Calculated properties

When one Kr atom in hydrogenated amorphous silicon carbide (SiC:H) with 42% H (modelled as Si40C44H60) (at one cell's bottleneck, centred 1.01 Å from the nearest atom of the undisturbed glass, closest contact Kr to H 2.29 Å) is calculated with transition-state theory on r²SCAN+rVV10 (remark: not checked against measurements; the glass is a bond-switching model; uncertain by an order of magnitude or more; a real film may be far more permeable), the log10(P in mol/m/s/Pa) for the given cell, dilute-gas regime, 25 °C is -68.9, the log10(P in mol/m/s/Pa) for the given cell, dilute-gas regime, 200 °C is -48.8 and the log10(P in mol/m/s/Pa) for the given cell, dilute-gas regime, 400 °C is -38.6.

We ran r2SCAN on an O vacancy near the interface of amorphous Al2O3 on amorphous InGaZn4O7 (2.6 Å into the amorphous InGaZn4O7 from interface 2, total charge +2, reaction: H in the O vacancy + H on a nearby anion → the vacancy + H2) (remark: one path at one site in one model; not checked against measurements) and found that its E<sub>a</sub>,rev is 0.43 eV.

We ran r²SCAN+rVV10 on the reaction Mo(NMe2)4 → Mo(NMe2)3* + NMe2* (Mo(NMe2)4 = tetrakis(dimethylamido)molybdenum) at a full inhibitor layer of butanethiol (bound by BuSH → C4H9* + S* + ½ H2; 2.7 per nm²), less one molecule per cell, on clean W(110) (slab cell with a surface area of 1.48 nm²) (remark: the inhibitors move aside, over an unknown barrier) and found that its partial charge of the reacting Mo atom at the transition state from Bader analysis is 1.33 e and its partial charge of the reacting N atom at the transition state from Bader analysis is -1.16 e.

When the reaction H* + H* → H2(g) (recombinative desorption) at two top atoms that surface each other across a trough (Ge-H and Ge-H) on H-covered Ge(110) (1.36 nm² cell) is calculated with transition-state theory on r²SCAN+rVV10 (remark: this method missed its lab check on barriers), the log10(k/s⁻¹) at 300 °C is -0.5, the log10(k/s⁻¹) at 400 °C is 1.8 and the log10(k/s⁻¹) at 500 °C is 3.5.

When an O atom (bonded to 4 In at 2.09 to 2.29 Å) in a-In–Ga–Zn–O with cation ratio In:Ga:Zn = 2:1:1 (undefected host, quenched structure no. 6) is calculated with r2SCAN (remark: such values missed their lab check; a learned potential made the glass), the C_Q(¹⁷O) is -1.86 MHz and the asymmetry parameter of the nuclear quadrupole interaction is 0.57.

When a free pair of neutral sulfur and tellurium atoms (lowest electronic state found, interaction energy divided by the bare nuclear Coulomb repulsion) is calculated with scalar-relativistic r²SCAN (remark: not checked against measurements), the screening function at an interatomic distance of 0.7 Å is 0.0317, the screening function at an interatomic distance of 0.8 Å is 0.0223, the screening function at an interatomic distance of 0.9 Å is 0.0161, the screening function at an interatomic distance of 1 Å is 0.0119, the screening function at an interatomic distance of 1.1 Å is 0.00889 and the screening function at an interatomic distance of 1.2 Å is 0.00653.

When H incorporated on the F sublattice in rhombohedral AlF<sub>3</sub> is calculated with DD-RSH-CAM, the max. stable charge state q is 2 e and the q<sub>min</sub> (lowest stable charge state) is 0.00 e.

When a self-trapped hole center in the peroxide configuration (q = +2) in a low-density (4.75 g/cm³) a-InGaZnO<sub>4</sub> model (in a few-Å radius around an O site at the VB edge, original nearest neighbors Zn 1.92 Å, Zn 1.94 Å, In 2.12 Å) is calculated with HSE06 (remark: a learned potential made the glass; not checked against measurements, and a related check on crystals missed; a single hole may be bound too weakly; one site in one model; includes a lasting rearrangement of the glass), the effective Hubbard correlation energy U of the defect is -0.55 eV.